Computed values

crystal, space group, system, method, remark, ω_max(Γ) [1/cm]
CHf₃O₂, Immm, -2% biaxial strain parallel to (001), CHGNet 0.3.0 (machine-learned potential), without LO-TO splitting, 603